First-principles data

Al4Ga4SeSTe10 in P1 | r2SCAN0 (remark: doubtful: it includes the strain energy of another functional's geometry) | mixing energy relative to Al2Ga2STe5 and Al2Ga2SeTe5 in the Cm structure: -0.386 meV/atom